Calculated properties

Calculations on V2Al3 (C2/m, no. 12) (+1% uniaxial strain along [001]) with PET-OMAD-S (machine-learned potential) yield an energy relative to the unstrained cell of 0.756 meV/atom and a uniaxial stress, positive in tension of 1.642 GPa.

With Stillinger-Weber (force field), we obtain for ordered Zn0.2Cd0.8S0.2Se0.8 (Imm2, no. 44) (+1.5% shear strain between [100] and [010]) an energy relative to the unstrained cell of 0.496 meV/atom and a shear stress of 0.407 GPa.

With r²SCAN, we obtain for ordered Mg0.4Cd0.6S0.2Se0.8 (R3m, no. 160) (-0.75% biaxial strain in the (0001) plane) an energy relative to the unstrained cell of 0.852 meV/atom and a mean in-plane stress, positive in tension of -0.678 GPa.

Calculations on Sn2CN4 (Aea2) (-1.2% uniaxial strain along [001]) with r²SCAN yield an energy relative to the unstrained cell of 0.715 meV/atom and a uniaxial stress, positive in tension of -0.999 GPa.